First-principles data

elementary step CH<sub>2</sub>CH(CH)O* + O* → CHCH(CH)O* + OH* on Ir(100) by harmonic transition-state theory on optB88-vdW//rev-vdW-DF2 (remark: the same calculation in rev-vdW-DF2 missed its lab check on barriers) -> log10 of the forward rate constant in s⁻¹ at 200 °C, per site at unit coverages 2.4, log10 of the forward rate constant in s⁻¹ at 300 °C, per site at unit coverages 4.3, log10 of the forward rate constant in s⁻¹ at 400 °C, per site at unit coverages 5.6, log₁₀(k_−1/s⁻¹), reverse step, per site with θ = 1 for each reacting adsorbate, T = 300 °C 3.9
the reaction RhCp(CO)* → Rh(CO)* + (Cp)* on Rh(111) by harmonic transition-state theory on RPBE//rev-vdW-DF2 (remark: an adsorbate's ring lies on the surface, and has nearly left its metal; DFT didn't follow the whole path) -> 200 °C forward rate constant, log10(k/s⁻¹) 9.3, 300 °C forward rate constant, log10(k/s⁻¹) 10.0, 400 °C forward rate constant, log10(k/s⁻¹) 10.5
reaction Ru(acac)3* + O* → Ru(CH3C(O)CHC(CH2)O)(acac)2* + OH* on Ru(0001) precovered with 5.0 O per nm², 1.59 nm² cell, acac: acetylacetonate by harmonic transition-state theory on r²SCAN+rVV10//rev-vdW-DF2 (remark: the same calculation in rev-vdW-DF2 missed its lab check on clean surfaces' barriers; may be too fast, as any rise to the separated fragments isn't counted) -> log10 of the forward rate constant in s⁻¹ at 200 °C, per site at unit coverages 0.4, log10 of the forward rate constant in s⁻¹ at 300 °C, per site at unit coverages 2.6, log10 of the forward rate constant in s⁻¹ at 400 °C, per site at unit coverages 4.1